[a learned potential, at 300 K with vibrations, on a structure that the potential relaxed and DFT didn't] Lu3MnPd8Sn4 in Pm-3m: volume at 300 K with vibrations by a learned potential = 17.88 Å³ per atom